First-principles data

| crystal | space group | case | method | remark | result |
|---|---|---|---|---|---|
| rutile stannic oxide | P42/mnm, no. 136 | (110) in-plane biaxial strain of -1% | DFT (LDA) | - | strain energy 3.988 meV atom⁻¹; mean biaxial stress (tension positive) -5.569 GPa |
| PbSi2C3 | P63mc, no. 186 | +3% biaxial strain parallel to (11-20), zero out-of-plane strain | PET-OMat-S (machine-learned potential) | - | strain energy 26.54 meV atom⁻¹; mean biaxial stress (tension positive) 10.26 GPa |
| potassium iron bismuth arsenide KFe2BiAs | I4mm, no. 107 | +2.25% biaxial strain parallel to (100), zero out-of-plane strain | MACE-MPA-0 (machine-learned potential) | - | strain energy 4.207 meV atom⁻¹; mean biaxial stress (tension positive) 1.310 GPa |
| Zn6SeS2Te3 | P31m | -1.6% biaxial strain in the (0001) plane | DFT-PBEsol | - | strain energy 4.662 meV atom⁻¹; mean biaxial stress (tension positive) -1.995 GPa |
| cobalt aluminide | P213, no. 198 | [110]–[001] shear strain: +2.4% | PET-OMAD-S (machine-learned potential) | - | strain energy 1.431 meV atom⁻¹; stress in shear 1.661 GPa |
| cubic perovskite potassium niobium oxide | - | (001) in-plane biaxial strain of +2.25% | AM05 | - | strain energy 15.98 meV atom⁻¹; mean biaxial stress (tension positive) 9.037 GPa |
| trigonal Te | P3221 | -0.8% biaxial strain in the (0001) plane | rev-vdW-DF2 | - | strain energy 0.521 meV atom⁻¹; mean biaxial stress (tension positive) -0.297 GPa |
| zinc-blende AlAs | F-43m | -3% biaxial strain in the (001) plane | DFT-PBE | - | strain energy 15.20 meV atom⁻¹; mean biaxial stress (tension positive) -3.544 GPa |
| rhombohedral Sb | R-3m | +1% biaxial strain in the (0001) plane | SevenNet-0 (machine-learned potential) | - | strain energy 1.174 meV atom⁻¹; mean biaxial stress (tension positive) 0.566 GPa |
| europium ruthenium gallium arsenide EuRu2GaAs | I4mm, no. 107 | (001) in-plane biaxial strain of +1.5% | MACE-MPA-0 (machine-learned potential) | - | strain energy 4.071 meV atom⁻¹; mean biaxial stress (tension positive) 2.286 GPa |
| Zr5Sn3Se | P63/mcm | +1.6% biaxial strain in the (0001) plane, other dimensions held | PET-OMAD-S (machine-learned potential) | - | strain energy 9.114 meV atom⁻¹; mean biaxial stress (tension positive) 4.191 GPa |
| Ba2ScGaO4F2 | I4/mmm, no. 139 | (110) in-plane biaxial strain of +0.5% | MACE-MPA-0 (machine-learned potential) | - | strain energy 0.344 meV atom⁻¹; mean biaxial stress (tension positive) 0.767 GPa |
| Lu2CoIn3 intermetallic | P63/mmc, no. 194 | +2.4% axial strain along [0001] at fixed cross-section | MACE-MPA-0 (machine-learned potential) | - | strain energy 5.715 meV atom⁻¹; σ_uniaxial (tensile > 0) 3.457 GPa |
| GaAl2PAs2 | I-4m2, no. 119 | (001) in-plane biaxial strain of +3% | GFN1-xTB (tight binding) | - | strain energy 10.10 meV atom⁻¹; mean biaxial stress (tension positive) 2.282 GPa |
| rock-salt GaN | Fm-3m | -1.5% biaxial strain in the (001) plane | GFN1-xTB (tight binding) | - | strain energy 3.814 meV atom⁻¹; mean biaxial stress (tension positive) -3.886 GPa |
| Zn5S3SeTe | R3m, no. 160 | (0001) in-plane biaxial strain of -2.4% | DFT-PBE | - | strain energy 10.91 meV atom⁻¹; mean biaxial stress (tension positive) -3.191 GPa |
| 19H-silicon carbide | - | (11-20) in-plane biaxial strain of +0.75% | DFT-PBEsol | - | strain energy 1.939 meV atom⁻¹; mean biaxial stress (tension positive) 4.038 GPa |
| ZrSnS2Se2 | - | nanosheet, uniaxially strained by -2% along a shortest lattice vector | PET-OMat-S (machine-learned potential) | - | strain energy 3.146 meV atom⁻¹; σ_2D (uniaxial, tensile positive) -1.245 N/m |
| t-zirconium dioxide | - | +3.6% axial strain along [110] at fixed cross-section | MACE-MPA-0 (machine-learned potential) | - | strain energy 19.07 meV atom⁻¹; σ_uniaxial (tensile > 0) 14.10 GPa |
| scandium indium gallium oxide Sc2InGaO6 | P-3m1, no. 164 | (0001) in-plane biaxial strain of +1.6% | MACE-MPA-0+D3(BJ) (machine-learned potential) | - | strain energy 6.865 meV atom⁻¹; mean biaxial stress (tension positive) 5.394 GPa |
| tungsten molybdenum nitride WMoN2 | P-3m1, no. 164 | +3% biaxial strain parallel to (11-20), zero out-of-plane strain | PET-OMAD-S (machine-learned potential) | - | strain energy 45.13 meV atom⁻¹; mean biaxial stress (tension positive) 23.02 GPa |
| Al2SeS | - | sheet, +1.5% biaxial strain in its plane | DFT-PBEsol | - | strain energy 3.914 meV atom⁻¹; mean in-plane stress (σ_xx + σ_yy)/2 (negative in compression) 1.424 N/m |
| CdS | P63mc | +2.4% shear strain between [11-20] and [1-100] | CHGNet 0.3.0 (machine-learned potential) | - | strain energy 0.522 meV atom⁻¹; stress in shear 0.250 GPa |
| HZO | - | nanosheet, uniaxially strained in-plane by -1%, normal to a shortest lattice vector | PET-MAD-S 1.6 (machine-learned potential) | - | strain energy 1.519 meV atom⁻¹; σ_2D (uniaxial, tensile positive) -1.595 N/m |
| selenium | P3121, no. 152 | (0001) in-plane biaxial strain of -2.25% | r2SCAN+D3(BJ) | doubtful: it relaxed to a cell whose proportions differ from the given one's by over 8% | strain energy 2.238 meV atom⁻¹; mean biaxial stress (tension positive) -0.510 GPa |
| KBi2 intermetallic | Fd-3m, no. 227 | +3.6% biaxial strain parallel to (001), zero out-of-plane strain | DFT-PBEsol | doubtful: the k-mesh, or the interpolation on it, may be too coarse | strain energy 17.21 meV atom⁻¹; mean biaxial stress (tension positive) 2.063 GPa |
| hafnium zirconium titanium oxide HfZr2TiO8 | Pm, no. 6 | (100) in-plane biaxial strain of -2.25% | DFT-PBEsol | - | strain energy 14.08 meV atom⁻¹; mean biaxial stress (tension positive) -8.956 GPa |
| manganese tin molybdenum oxide Mn2SnMoO7 | Cm, no. 8 | (001) in-plane biaxial strain of -2% | MACE-MPA-0 (machine-learned potential) | doubtful: it relaxed to a cell whose proportions differ from the given one's by over 8% | strain energy 5.841 meV atom⁻¹; mean biaxial stress (tension positive) -3.074 GPa |
| pyrochlore cadmium pyrotantalate | - | +3% axial strain in the [110] direction | DFT-PBEsol | - | strain energy 7.429 meV atom⁻¹; σ_uniaxial (tensile > 0) 6.349 GPa |
| hafnium zirconium nitride HfZr3N4 | C2/m, no. 12 | -3% axial strain along [100] at fixed cross-section | PET-MAD-S 1.6 (machine-learned potential) | - | strain energy 12.17 meV atom⁻¹; σ_uniaxial (tensile > 0) -11.04 GPa |
| L12 AgPt3 | Pm-3m, no. 221 | -3% axial strain in the [001] direction | EAM (force field) | - | strain energy 5.677 meV atom⁻¹; σ_uniaxial (tensile > 0) -3.903 GPa |
| Ga2AlAs3 | P3m1 | -1.5% biaxial strain in the (0001) plane | PET-OMAD-S+D3(BJ) (machine-learned potential) | - | strain energy 4.933 meV atom⁻¹; mean biaxial stress (tension positive) -2.434 GPa |